Calculated properties

When a Cl atom (bonded to Ta; Cl-Ta 2.31 Å) of intact adsorbed TaCl5 on bare m-HfO2(001) surface (adsorbed at an areal density of 0.95/nm²) is calculated with r2SCAN on r2SCAN+rVV10 geometries (remark: the surface is metastable, as it has a lower form; at best metastable, as a reacted form is lower), the Cl Bader charge (ground state) is -0.53 e, the q_Bader(Cl) with the core hole (hole charge included) is 0.11 e and the adsorbate Bader electron gain in the core-hole state (overstates charge transfer) is 0.29.
We ran optB86b-vdW on r2SCAN geometries on potassium diffusion via vacancies in IrAl (space group Pm-3m) (on the Al sublattice, in a pair with one Al vacancy) (remark: the same calculation in r2SCAN missed its lab check; may not be converged with the cell's size; an upper bound) and found that its extrinsic diffusion activation energy (fixed vacancy concentration) is 2.32 eV.
We ran DFT-r2SCAN on W diffusion along the coincidence interface of Ru(0001) with Ta-terminated WC-type TaN(0001) (16:13 lattice match, 13.9° rotation, strains of 2.2% and 2.2% in TaN) (remark: this method missed its lab check; an idealized interface; metastable, as the host can rebuild around the defect) and found that its energy of the W_Ru–V_Ru pair relative to the most stable W state there is 1.38 eV.
We ran DFT-r2SCAN on Mn migration by the interstitial mechanism in theta-Al2O3 (space group C2/m) (path: the lowest for long-range travel along one line, charge +2) (remark: the supercell may bias an open shell's anisotropy; not checked against measurements) and found that its lowest principal value of the migration dipole tensor, P_saddle − ⟨P_ground⟩ with the ground state averaged over its orientations (positive when it dilates the lattice) is -5.5 eV, its middle principal value of the elastic dipole difference between the transition state and the orientational average of the ground state, positive for expansion is 1.7 eV and its highest principal value of the activation elastic dipole tensor (saddle point minus orientation-averaged ground state, positive for expansion) is 7.2 eV.
We ran DFT-HSE06 on the aluminum-hydrogen pair (Al_Ge–H_i) in α-quartz GeO2 (charge +1, spin 1/2, about C1 symmetry, nucleus: O with 1 Al at 1.82 Å and 1 Ge at 1.83 Å, with the most spin) (remark: HSE06, which gave the structure, may spread the hole too far) and found that its Fermi contact hyperfine coupling a_iso of ¹⁷O is -49.3 MHz, its ¹⁷O anisotropic HFCC A_aniso (A∥ = A_iso + 2A_aniso) is -120 MHz, its eQV_zz/h at the ¹⁷O nucleus is -12.1 MHz, its quadrupole asymmetry parameter is 0.82, its Voronoi spin population of the atom is 0.796 electrons and its s contribution to the site's PAW-sphere spin magnetisation is 0.012 electrons.
When a Si dangling bond (backed by three O) with B in place of the Si (charge 0; 4.1 Å into the amorphous SiO2 from the interface; nearest its centre are B at 0.0 Å, O at 1.4 Å and O at 1.4 Å) in a stack of SiO2/Si(110) interface is calculated with PBEsol on HSE06 geometries (remark: atoms' shifts narrowly missed their lab check; one small model of the interface), the defect-induced O 1s core-level binding energy shift (initial-state approximation, mean of 2 atoms at 3.4 Å from the defect centre) is 0.03 eV, the defect-induced initial-state O 1s core-level shift for one atom 3.5 Å from the defect center is -0.01 eV, the defect-induced initial-state O 1s core-level shift for one atom 3.6 Å from the defect center is -0.02 eV, the defect-induced initial-state O 1s core-level shift for one atom 3.7 Å from the defect center is 0.02 eV, the defect-induced initial-state O 1s core-level shift for one atom 3.8 Å from the defect center is 0.02 eV and the defect-induced initial-state O 1s core-level shift for one atom 3.9 Å from the defect center is 0.04 eV.
When an In atom (bonded to 3 I, and to O of the surface) of intact adsorbed InI3 on α-cristobalite SiO2 (101) with silanol number αOH = 4.9 nm⁻² (single silanols) (adsorbed at an areal density of 0.61/nm²) is calculated with r2SCAN on r2SCAN+rVV10 geometries, the In Bader charge (ground state) is 1.25 e, the q_Bader(In) with the core hole (hole charge included) is 1.46 e and the adsorbate Bader electron gain in the core-hole state (overstates charge transfer) is 0.09.
When Co on Al's site in wurtzite AlN (space group P63mc) (net spin 5 μB at charge +1 and 4 μB at charge 0) is calculated with HISS (remark: such values missed their lab check), the PL FWHM (0 K, electron capture, initial charge +1) is 0.55 eV.
We ran optB88-vdW//rev-vdW-DF2 on the surface reaction CH3CH2I* → CH3CHI* + H* over Ir(111) in the presence of 3.1 adsorbed acac groups per nm² (1.61 nm² cell, acac: acetylacetonate) (remark: the same calculation in rev-vdW-DF2 missed its lab check on clean surfaces' barriers; the layer has a lower arrangement that the search missed; the layer rearranges into a higher form than its reference, and a lower one may exist; the search may have missed a lower arrangement of the layer) and found that its transition-state energy relative to the adsorbed reactant is 2.19 eV and its transition-state energy relative to the gas-phase reactant is 1.68 eV.
We ran DFT-r2SCAN on diffusion of silicon in bulk copper (remark: this method missed its lab check) and found that its energy barrier for migration of the pair formed by Si on a Cu site and a Cu vacancy is 0.77 eV.
We ran PBEsol on HSE06 geometries on the zinc-zinc pair (Zn_Ga–Zn_Ga) in monoclinic Ga2O3 (charge -1, spin 1/2, on the Ga site with 4 O at a mean 1.84 Å and the Ga site with 4 O at a mean 1.84 Å, about Cs symmetry, nucleus: Ga with 6 O at 1.93 to 2.08 Å, 1.97 Å from the atom with the most spin) (remark: the isotropic part lacks core polarization) and found that its ⁶⁹Ga isotropic hyperfine coupling is -60.1 MHz and its dipolar hyperfine coupling T(⁶⁹Ga) (A∥ = A_iso + 2T) is 0.47 MHz.
We ran rev-vdW-DF2 on the band of the symmetric Mo-O stretch of O bonded to three Mo (8 modes per cell) on Mo(110), with half a layer of O in threefold hollows (2×1) (1.1 nm² cell) (remark: such values missed their lab check in r2SCAN+rVV10) and found that its intensity-weighted mean harmonic frequency is 585 cm-1.
We ran G0W0@ωB97X-D3(BJ)//ωB97X-D3(BJ) on gaseous GeMe(NH2) (name: amido(methyl)germanium) and found that its ionization energy of occupied level 1, counted from the highest, degenerate levels grouped is 8.6 eV, its ionization energy of occupied level 2, counted from the highest, degenerate levels grouped is 10.2 eV, its ionization energy of occupied level 3, counted from the highest, degenerate levels grouped is 11.9 eV, its ionization energy of occupied level 4, counted from the highest, degenerate levels grouped is 14.0 eV, its ionization energy of occupied level 5, counted from the highest, degenerate levels grouped is 16.6 eV and its ionization energy of occupied level 6, counted from the highest, degenerate levels grouped is 16.7 eV.
We ran optB86b-vdW on the ML SnS2/ML Al2Se3 vdW heterostructure (Al2Se3 in the polar α-In2Se3 phase) (1×1-on-1×1 interface, polar layer strained to the common lattice, its dipole oriented away from the SnS2 adjoining its hexacoordinate side) (remark: not checked against measurements) and found that its E_VBM(SnS2) − E_VBM(polar layer) is -0.443 eV, its vacuum-aligned VBM of SnS2 (vacuum taken below the polar layer) is -5.004 eV, its conduction-band offset (CBO) of SnS2 with respect to the polar layer is -0.448 eV and its E_CBM(SnS2) − E_vac(below the polar layer) is -3.481 eV.
We ran HSE06-D3(BJ)//r2SCAN+rVV10 with a ωB97M-V cluster correction on the etch step (*Si)2SiBr2 + Cl(g) → (*Si)SiBr2Cl + *Si• (Cl• breaking the Si-Si back bond; once the site has reacted with 1 Br2) on mono-Br-terminated Si(100)-(2×1) (one Br bonded to each dimer atom) (1.18 nm^2 surface supercell) (remark: not checked against measurements; includes the strain of a crowded layer; one ligand starts as a bridge to another atom; without the halogen atom's spin-orbit coupling) and found that its adsorption energy of the unreacted molecule (negative = exothermic) is -0.36 eV.
We ran r2SCAN on HSE06 geometries on F on N's site next to Zn on Ga's site in wurtzite GaN (space group P63mc) (charge 0, spin 1/2, about C1 symmetry, nucleus: N with 4 Ga at 1.93 to 1.95 Å, 1.95 Å from the atom with the most spin) (remark: this charge is never the stable one; in a test radical the isotropic part was over 25% off the all-electron value) and found that its ¹⁴N Fermi contact hyperfine constant is 37.5 MHz and its ¹⁴N anisotropic hyperfine constant b (A∥ = a + 2b) is 3.43 MHz.
When InSb (space group F-43m) doped with 2.3×10²⁰ cm⁻³ O occupying 1.56% of the Sb sublattice (periodic dopant array, charge state q = 0, cell fixed to the undoped r2SCAN+rVV10 lattice, no SOC) is calculated with DFT-r2SCAN (remark: not checked against measurements; one dopant per cell can't show mixed charge states), the number of itinerant carriers in the host bands per dopant is 0.00.
We ran HSE06-D3(BJ)//r2SCAN+rVV10 on the reaction SiH2Cl* → SiH2* + Cl* (decomposition of an adsorbed fragment; the group's Cl moves to a surface Ge atom that is three or more bonds from its site, and its Si atom bonds to a surface Ge atom that is two bonds from its site) at the two atoms of one dimer (Ge-SiH2Cl and Ge-Cl) on Ge monolayer on Si(001)-(2×1), bare except at the reaction site (periodic surface cell, 2.36 nm²) (remark: r2SCAN+rVV10 missed its lab check on barriers; the reference surface relaxed to a lower form) and found that its barrier height is 0.77 eV and its activation energy of the reverse reaction is 0.34 eV.
We ran HSE06 on r2SCAN geometries on an O atom (bonded to 3 In; 2.94 Å from the defect) at interstitial H (charge -1; as H on metal; nearest metals Zn at 1.6 Å, In at 1.9 Å, In at 3.0 Å, In at 3.4 Å and In at 3.5 Å) in amorphous In-Ga-Zn oxide (In:Ga:Zn = 3:1:1) (remark: such values missed their lab check; a learned potential made the glass; usually not the lowest form at this charge) and found that its ¹⁷O C_Q is 5.96 MHz.
When an excess fluorine atom in a-Ti37Al27C36 (mean across supercells, equilibrium occupancy θ = 0.5 at the most stable site, ideal F2 gas) is calculated with RPBE on rescaled r2SCAN geometries (remark: not checked against measurements; a site's energy may be too low, if the glass itself settled; a cell of the glass isn't fully settled; a most stable site has a host atom moved to another place, and a lower one may have been missed; the glass itself settled at a site, which makes this unsure; a learned potential made the glass), the log₁₀ P (gas pressure P in bar) at 25 °C is -105.9, the log₁₀ P (gas pressure P in bar) at 100 °C is -82.9 and the log₁₀ P (gas pressure P in bar) at 400 °C is -42.3.
We ran DFT-HSE06 on O_i point defect near the SiO2-on-Si3N4 interface (1.5 Å from interface 2 in a-Si3N4, bonded to 3 Si for q = +2 and to 2 Si for q = -2) (remark: one site in one model; the defect moves or rebonds away from this site; its depth differs with its charge; this method missed its lab check) and found that its effective Hubbard correlation energy U of the defect at charge -1 is -0.70 eV.
When germanium replacing lanthanum in hexagonal La2O3 (space group P-3m1) (M_tot = 1 μ_B at q = 0, M_tot = 0 μ_B at q = -1, metastable state at q = 0) is calculated with HISS (remark: one charge is never the lowest (negative U); the host also self-traps holes; such values missed their lab check), the emission linewidth at 0 K for hole capture by the -1 charge state is 0.53 eV.
When one impact of a neutral 25 eV Ar atom on initially bare W(110) after adding 14.2 F per nm² (perpendicular incidence, target point 0.1 Å from the highest W, line 1.27 Å from F lying 1.6 Å above the top and 1.48 Å from F lying 1.6 Å above the top, substrate at 0 K) is calculated with r2SCAN molecular dynamics (remark: not checked against measurements; one trajectory, not a mean), the Ar kinetic energy after reflection is 2.42 eV, the fraction of incident energy retained by the reflected Ar is 9.7 %, the kinetic energy of the F ejected from the front (the lower of its 2 distinct values) is 1.45 eV, the kinetic energy of the F ejected from the front (the higher of its 2 distinct values) is 2.79 eV, the exit angle of the F ejected from the front (from the normal, the lower of its 2 distinct values) is 21 degrees and the exit angle of the F ejected from the front (from the normal, the higher of its 2 distinct values) is 23 degrees.
When the aqueous cleavage of the Si-N bond of Si(NH2)2(OH)-NHSiH3 (a cluster model of silicon nitride) by H3PO4 (1 further explicit water, etchant at 1 mol/L, associative path) is calculated with ωB97M-V/SMD//B3LYP-D4 (remark: this method missed its lab check; the vibrations don't confirm a saddle), the electronic energy of the first transition structure (Si–O formation accompanied by H transfer) measured from the reactants at infinite separation is -68.6 kJ/mol.
We ran HSE06 + one-dimensional multiphonon theory on interstitial iron in cubic GaAs (M_tot = 4 μ_B at q = +2, M_tot = 3 μ_B at q = +1, metastable state at q = +1) (remark: from an extrapolated curve; such values missed their lab check badly, and real capture can be far faster) and found that its hole capture cross-section σp at 300 K via direct multiphonon emission, defect charge q = +1 before capture is 2.2e-17 cm², its hole capture cross-section σp at 150 K via direct multiphonon emission, defect charge q = +1 before capture is 3.7e-18 cm², its hole capture cross-section σp at 450 K via direct multiphonon emission, defect charge q = +1 before capture is 4.6e-17 cm², its hole trapping coefficient at 300 K via direct multiphonon emission, trap charge state +1 prior to capture is 3.3e-10 cm³/s and its activation energy of the hole capture cross section near 300 K for charge state +1 is 0.06 eV.
When diffusion of the pair of substitutional S and a vacancy on Cu sites along the coincidence interface of Al-terminated θ-CuAl2(001) with TiN(001) (matched at 1:4 surface cells, rotated by 0°, TiN strained by 0.3% and 0.3%) is calculated with DFT-r2SCAN (remark: this method missed its lab check; an idealized interface; a path might leave an antisite behind; a lower path may exist), the energy barrier to migration along [010] is 1.67 eV and the energy barrier to migration along [-100] is 1.67 eV.
When gallium replacing cobalt in CoSi2 (space group Fm-3m) is calculated with DFT-r2SCAN, the net Bader charge of gallium is -0.47 e, the local magnetic moment on Ga is 0 μ_B, the relaxation volume ΔV_rel is 9.4 Å³ and the closest Ga-Si contact is 2.48 angstrom.
We ran rev-vdW-DF2 on Al(hfac)(CH3) adsorbed on Rh(100) (hfac: hexafluoroacetylacetonate) and found that its minimum adsorbate–surface Al–Rh distance is 2.59 angstrom, its minimum adsorbate–surface O–Rh distance is 2.17 angstrom, its minimum adsorbate–surface C–Rh distance is 2.10 angstrom, its internal Al-C bond length of the adsorbate is 1.95 angstrom, its internal Al-O bond length of the adsorbate is 1.86 angstrom and its internal O-C bond length of the adsorbate is 1.38 angstrom.
We ran harmonic transition-state theory on RPBE//rev-vdW-DF2 on the reaction Ru(hfac)2(CO)2* → Ru(hfac)(CO)2* + hfac* on Ru(0001) precovered with 5.0 H per nm² (1.59 nm² cell, hfac: hexafluoroacetylacetonate) (remark: the search may have missed a lower arrangement of the layer; DFT didn't follow the whole path; may be too fast, as any rise to the separated fragments isn't counted; the reactant is unbound in this method, so this means little) and found that its log10(k1/s⁻¹), forward step, T = 200 °C is 13.0, its log10(k1/s⁻¹), forward step, T = 300 °C is 13.1 and its log10(k1/s⁻¹), forward step, T = 400 °C is 13.1.
We ran harmonic transition-state theory on RPBE//rev-vdW-DF2 on Co(CH2CHCH2)(CO)3* → Co(CH2CHCH2)(CO)2* + CO* on CH3-precovered (5.1 nm⁻²) Co/Si-terminated CoSi(100) (cell cross-section 1.56 nm^2) (remark: may be too fast, as any rise to the separated fragments isn't counted) and found that its log10(sr) at 300 °C, with sr the reactive sticking coefficient without blocking by the layer is -18.4.
When an O atom (bonded to 3 Ga; 2.50 Å from the defect) at an O vacancy (charge +2; the missing O was bonded to 3 Ga; nearest metals Ga at 1.9 Å, Ga at 2.2 Å, Ga at 2.3 Å, Ga at 3.0 Å and Ga at 3.5 Å) in a-Ga-Zn-O (cation ratio Ga:Zn = 5:1) is calculated with HSE06 on r2SCAN geometries (remark: such values missed their lab check; a learned potential made the glass), the ¹⁷O C_Q is 4.63 MHz.
When iridium diffusion via vacancies in OsAl (space group Pm-3m) (on the Os sublattice, in a pair with one Os vacancy) is calculated with PBEsol on r2SCAN geometries (remark: not checked against measurements; an upper bound; activation energies built on it missed their lab check), the migration barrier in all three dimensions is 3.11 eV and the highest transition-state energy among the impurity hops, referenced to the ground-state impurity–vacancy complex is 3.03 eV.